First-principles data

With HISS, we obtain for an interstitial O2 molecule in amorphous In-Ga-Zn oxide (In:Ga:Zn = 3:1:2) (site: beside a void, form at q = 0: triplet O2, metal bonds: none on either O, EC − EF = 0 eV, reference: O2(g)) (remark: a learned potential made the glass; not checked against measurements, and a related check on crystals missed; without dispersion; one site in one model) a defect formation energy E^f[X^q] for q = 0 of 0.70 eV, a defect formation energy E^f[X^q] for q = -1 of 0.02 eV and a defect formation energy E^f[X^q] for q = -2 of -0.13 eV.
With r²SCAN+rVV10, we obtain for tantalum cluster (n = 6) on a bare TiN(100) substrate (lowest-energy structure found, unreacted with the surface) (remark: this method missed its lab check; a larger cell may hold a lower, longer shape; the program warned about an electronic state) an energy gain per atom on clustering of isolated adatoms (positive if clustering is favorable) of 2.37 eV, an E_detach (one atom to an isolated adatom) of 3.35 eV, a per-atom energy with the bulk metal as zero of 1.76 eV, an average energy per atom needed to remove all atoms of the cluster from the surface to vacuum as free atoms of 6.55 eV, a splitting energy into 4-atom + 2-atom adsorbed clusters of 2.96 eV and a splitting energy into 3-atom + 3-atom adsorbed clusters of 4.67 eV.
Calculations on the reaction [CH3O3S]* + MoCl5 → Cl* + [CH3O3S]MoCl4* at a full inhibitor layer of methanesulfonic acid (bound by MeSO3H → CH3SO3* + ½ H2; 5.9 per nm²), less one molecule per cell, on bare Mo(110) slab (supercell area of 1.54 nm²) with optB88-vdW//r²SCAN+rVV10 (remark: not checked against measurements; the reference layer relaxed to a lower form; the top may be a constrained point on the way into the layer) yield a saddle-point energy relative to the isolated reactants of -0.83 eV.
Calculations on the reaction RhCp(CO)* → Rh(CO)* + (Cp)* on Rh(211) with RPBE//rev-vdW-DF2 (remark: the saddle has no imaginary mode on a rigid slab) yield an activation barrier relative to the adsorbed reactant of 0.49 eV.
With B2GP-PLYP-D3(BJ)//ωB97X-D3(BJ), we obtain for the gas-phase dissociative electron attachment e⁻ + nBuNH2 → nBu⁻ + NH2 (parent molecule: butylamine) (remark: not checked against measurements) a thermodynamic threshold (T = 0 K) of 3.62 eV.
Calculations on an anatase TiO2 supercell of 16 formula units with 1 Mg and 2 Ta substituting for Ti (lowest-energy arrangement identified, zero stress, space group P-4m2) with DFT (PBEsol) (remark: not checked against measurements) yield a calculated VBM–CBM gap of 2.2 eV.
Calculations on substitutional rhenium on the silicon site in β-Si3N4 (N↑ − N↓ equivalent to 1 μB at q = -4 and 2 μB at q = -5, higher-lying local minimum at q = -4) with r2SCAN meta-GGA (remark: one charge is never the lowest (negative U); a lower electronic state was found; an unsure charge correction; such barriers missed their lab check, and real ones can be far lower) yield a classical electron trapping barrier from configuration-coordinate potential energy curves, defect charge -4 before capture of 0.09 eV and an Eb (Marcus), electron capture, q = -4 of 0.11 eV.
Calculations on the reaction CH3C(O)2CHC(CH2)O* + O* → CH3C(O)2CHC(CH)O* + OH* on Ru(10-11) with rev-vdW-DF2 (remark: this method missed its lab check; close to its periodic image, so may depend on the cell's size) yield an activation energy relative to the separately adsorbed reactants of 1.59 eV.
With rev-vdW-DF2, we obtain for CHCHCHCH adsorbed on Si-terminated tetragonal MoSi2(112) a shortest C-Si distance (adsorbate C, surface Si) of 1.82 Å, a shortest C-Mo distance (adsorbate C, surface Mo) of 2.41 Å, a d_max(C-H) within the adsorbate of 1.10 Å and a maximum C–C bond distance in the adsorbate of 1.48 Å.
Calculations on the reaction Si-C + NH3 → Si-NH2 + H-C of one molecule with one Si-C bond in OSG (SiCOH) with a Si-CH2-Si to Si-O-Si ratio of 1:3 (Si32C16O48H32 cell) (single typical site: bond length 1.87 Å, Si under attack with 2 O and 2 C neighbors, departing C with 2 H and 2 Si neighbors and angles to the bond of 108°, 108° and 120°) with transition-state theory on r²SCAN+rVV10 (remark: not checked against measurements; the glass is a bond-switching model; no tunnelling or back reaction) yield a log10(A/s⁻¹) at 900 °C (ZPE term included in A) of 12.5.
With r2SCAN meta-GGA, we obtain for an O vacancy in a stack of orthorhombic Hf0.5Zr0.5O2 between TiN(111) electrodes (1.1 Å from the outermost atomic plane of the electrode at interface 1, coordinated by 3 Ti and 1 Zr, 6.3×10¹³ cm⁻²) (remark: one site in one model; not checked against measurements) an E_f at the electrode's EF (O2 molecule reference) of 5.72 eV, a ΔE_scav for O from this site to an interstitial position in the bulk-like part of the electrode (< 0 favourable) of 6.87 eV, a ΔE(O at this site + existing V_N in electrode → O on the N site), negative if downhill of 0.86 eV and a ΔE for O transfer from this site to the nearest interface (negative = exothermic) of -0.12 eV.
Calculations on gaseous Ir(OH)3 (name: trihydroxoiridium) with ωB97M-V without VV10//ωB97X-D3(BJ) yield a dipole moment μ of 3.68 D.
Calculations on an H atom (neighbours Ga at 1.55 Å (which has 3 O); nearest O at 2.70 and 2.71 Å) at an O vacancy holding one H (charge -1; as H on metal; the missing O was bonded to 3 In and 1 Ga; nearest metals Ga at 2.3 Å, In at 2.3 Å, In at 2.4 Å, In at 2.5 Å and Zn at 3.1 Å) in non-crystalline In–Ga–Zn oxide with [In]:[Ga]:[Zn] = 1:2:1 with r2SCAN meta-GGA (remark: such values missed their lab check, which had only other elements; a learned potential made the glass; it may ionize in a larger cell; metals trap two of the electrons, and in HSE06 such forms are almost never as stable as charge +1; includes a lasting rearrangement of the glass) yield a ²H quadrupolar coupling constant (C_Q) of 0.082 MHz and a ηQ of 0.06.
With B2GP-PLYP-D3(BJ)//ωB97X-D3(BJ), we obtain for the gas-phase dissociative electron attachment e⁻ + BMe2(NCO) → BMe(NCO) + CH3⁻ (remark: not checked against measurements) a thermodynamic threshold (T = 0 K) of 4.35 eV.
With HSE06 on r²SCAN geometries, we obtain for an O atom (bonded to 3 In; 3.65 Å from the defect) at an O vacancy (charge +2; the missing O was bonded to 1 In, 1 Ga and 1 Zn; nearest metals Zn at 2.1 Å, Ga at 2.4 Å, In at 2.5 Å, In at 3.0 Å and Zn at 3.0 Å) in non-crystalline In–Ga–Zn oxide with [In]:[Ga]:[Zn] = 4:2:3 (remark: such values missed their lab check; a learned potential made the glass) a ¹⁷O QCC (C_Q) of 4.60 MHz.
With HSE06 hybrid DFT, we obtain for interstitial O next to interstitial O in cubic Y2O3 in Ia-3 (in its lowest form at each charge) (remark: not checked against measurements) a formation energy relative to the unstrained crystal at -1.5% hydrostatic volume strain, defect charge 0 of 210 meV, a formation energy relative to the unstrained crystal at +1.5% hydrostatic volume strain, defect charge 0 of -203 meV, a change in defect formation energy at -2% biaxial strain in the (001) plane, most favorable orientation, charge state 0 of 254 meV, a change in defect formation energy at +2% biaxial strain in the (001) plane, most favorable orientation, charge state 0 of -334 meV, a strain-induced shift in formation energy for the lowest-energy defect orientation, uniaxial stress along [110], -1% strain, q = 0 of 1 meV and a strain-induced shift in formation energy for the lowest-energy defect orientation, uniaxial stress along [110], +1% strain, q = 0 of -129 meV.
With r²SCAN+rVV10, we obtain for H2O adsorbed on 4H-SiC(000-1), with one H on each top C atom (coverage 1.02 per nm², intact) (remark: not checked against measurements) a ΔE_ads (negative means binding) of -0.16 eV.
Calculations on gaseous ZrF(NH2)⁻ (doublet, anion of: amidofluorozirconium) with ωB97X-D3(BJ) yield a stockholder (Hirshfeld) charge on Zr of -0.30 e, a stockholder (Hirshfeld) charge on F of -0.37 e, a Hirshfeld charge of the amido ligand of -0.33 e, a net Hirshfeld spin population at the Zr site of 0.99, a net Hirshfeld spin population at the F site of 0.01 and a Hirshfeld spin population of the amido group of 0.00.
Calculations on gaseous Sc(SH)3 (name: tris(sulfanyl)scandium) with binary-encounter-Bethe (BEB) theory on Hartree-Fock orbitals with an ωB97M-V threshold (remark: not checked against measurements; Hartree-Fock's electronic state may differ from DFT's) yield a total ionization cross section at an incident electron energy of 12 eV of 1.23 Å², a total ionization cross section at an incident electron energy of 15 eV of 3.77 Å², a total ionization cross section at an incident electron energy of 20 eV of 7.82 Å², a total ionization cross section at an incident electron energy of 30 eV of 12.4 Å², a total ionization cross section at an incident electron energy of 50 eV of 15.3 Å² and a total ionization cross section at an incident electron energy of 70 eV of 15.4 Å².
Calculations on the V_Al–B complex in tetragonal TiAl3 in I4/mmm, No. 139 (most favorable of the nonequivalent Al sites, B surrounded by 4 Ti and 8 Al atoms) with PBEsol on rescaled r²SCAN geometries (remark: not checked against measurements) yield a binding energy of interstitial boron to the vacancy excluding ZPE (positive for attraction) of 1.86 eV and an energy released when the vacancy captures an interstitial B atom (positive if exothermic, with r²SCAN zero-point correction) of 1.94 eV.
Calculations on pentakis(dimethylamido)tantalum adsorbed on a full inhibitor layer of (dimethylamino)trimethylsilane (bound by SiMe3(NMe2) + H* → SiC3H9* + C2H7N; 2.8 per nm²), less one molecule per cell, on amorphous SiO2 surface with an OH density of 4.1 nm⁻² (supercell area of 1.45 nm²) with transition-state theory on HSE06-D3(BJ)//r²SCAN+rVV10 (remark: not checked against measurements; one patch of a glass that a learned potential made; the slab has a lower form; with estimated vibrations) yield a log10[k_des,mol (s⁻¹)] at 150 °C of 11.5.
Calculations on a Hf atom (bonded to 7 O at 2.05 to 2.23 Å; 1.8 Å into the amorphous HfO2 from the interface) in a stack of HfO2 on In-terminated InP(001) with HSE06 hybrid DFT (remark: one small model of the interface) yield a q_Hf (IAO, ground state) of 1.55 e.
With r²SCAN+rVV10 on rev-vdW-DF2 geometries, we obtain for an ordered monolayer of the carboxylic acid C19H38O2 (R-COOH → RCOO* + H*, R = octadecyl, H* on a surface anion) on clean monoclinic HfO2(-111) (4.58 molecules/nm², 2 per cell) (remark: this kind of calculation missed its lab check; such changes were mostly too negative) a work function shift ΔΦ on coating (vacuum-level step, excluding band bending) of -1.51 eV.
With RPBE//rev-vdW-DF2, we obtain for Ir(211) with adsorbed cyclo-CH2CH2CH2CHCH2CH2CHCH (remark: the same calculation in rev-vdW-DF2 missed its lab check) a formation energy ΔEf with respect to gaseous CH4 and H2 of 7.85 eV.
Calculations on a complex of a vacancy on the gallium sublattice and a vacancy on the phosphorus sublattice in GaP (charge -1, spin 1/2, about Cs symmetry, nucleus: P with 4 Ga at 2.36 to 2.37 Å, 5.84 Å from the atom with the most spin, mean of 2 alike) with DD-PBE0 on HSE06 geometries (remark: this charge is never the stable one; the isotropic part lacks core polarization) yield an isotropic component of the phosphorus-31 hyperfine tensor of 23.6 MHz and a dipolar ³¹P hyperfine coupling T (A∥ = A_iso + 2T) of 2.79 MHz.
With rev-vdW-DF2 on r²SCAN+rVV10 geometries, we obtain for one H2O molecule in OSG (SiCOH) with two methyl groups per three Si atoms (modeled as Si27C18O45H54) (one amorphous cell, at the diffusion path's bottleneck, nearest atom 1.61 Å from its center in the gas-free matrix, minimum penetrant–matrix distance H–O 2.07 Å) (remark: not checked against measurements; the glass is a bond-switching model; a lower path may be missing) an ETS − E_gas for permeation (TS: highest point of the easiest path through the glass, gas: free-gas reference state) of -0.06 eV and an overall diffusion barrier along the optimal minimum-energy path (MEP) through the glass, referenced to the lowest-energy site of 0.33 eV.
Calculations on the gas-phase dissociation In(MeCp)Me2 → In(MeCp)Me + CH3 with PBE0-D3(BJ)//ωB97X-D3(BJ) (remark: not checked against measurements) yield a 0 K bond dissociation energy of 2.43 eV.
Calculations on B-doped wurtzite AlN with B on 8.33% of cation sites ((0001) thin film under +3% biaxial strain, one quasirandom Al44B4N48 supercell) with r²SCAN+rVV10 yield a mean Bader charge on Al atoms of 2.50 e, a mean Bader charge on B atoms of 2.16 e and a mean Bader charge on N atoms of -2.47 e.
Calculations on the exit-channel complex of the gas-phase Rh(CH2CHCH2)3 + SiH2Cl2 → Rh(CH2CHCH2)2(SiHCl2) + CH3CHCH2 silylation (singlet spin state) with ωB97X-D3(BJ) yield a length of the Rh–C bond that is cleaved in the reaction of 2.24 Å, a Mayer bond order for the rhodium–carbon bond that undergoes cleavage in the reaction of 1.10, a length of the H–Si bond that is cleaved in the reaction of 5.47 Å, a Mayer bond order for the hydrogen–silicon bond that undergoes cleavage in the reaction of 0.00, a rhodium–silicon distance for the bond that the reaction forms of 2.29 Å and a Mayer bond order (MBO) of the Rh–Si bond created during the reaction of 0.86.
Calculations on the gas-phase reaction Al(dmap)Cl2 → AlCl2 + dmap (dmap: 1-dimethylamino-2-propoxide) with r²SCAN-D4//PBE0-D3(BJ) (remark: not checked against measurements) yield a ΔH_rxn at 298 K of 551.4 kJ/mol.
With LAK on r²SCAN geometries, we obtain for a Zn atom (bonded to 4 O; 2.28 Å from the defect) at interstitial H (charge -1; as a hydroxyl; nearest metals Zn at 2.3 Å, Ga at 2.3 Å, In at 2.6 Å, Ga at 2.7 Å and Ga at 3.2 Å) in amorphous-phase InGaZnO4 (remark: such values missed their lab check; a learned potential made the glass; it may ionize in a larger cell; metals trap two of the electrons, and in HSE06 such forms are almost never as stable as charge +1; includes a lasting rearrangement of the glass) a ⁶⁷Zn NQCC (C_Q) of -27.5 MHz.
Calculations on an adlayer of CH3O on Si-terminated HfSi(210) (axes b < c < a) (1.07 nm² cell) with RPBE//rev-vdW-DF2 (remark: not checked against measurements) yield an adsorbate formation energy, averaged over all adsorbates at 0.9/nm², with respect to CH4(g), H2O(g) and H2(g) of 0.15 eV, an adsorbate formation energy, averaged over all adsorbates at 1.9/nm², with respect to CH4(g), H2O(g) and H2(g) of 0.14 eV, an adsorbate formation energy, averaged over all adsorbates at 3.7/nm², with respect to CH4(g), H2O(g) and H2(g) of 0.20 eV, an adsorbate formation energy, averaged over all adsorbates at 5.6/nm², with respect to CH4(g), H2O(g) and H2(g) of 0.50 eV and an adsorbate formation energy, averaged over all adsorbates at 7.5/nm², with respect to CH4(g), H2O(g) and H2(g) of 0.70 eV.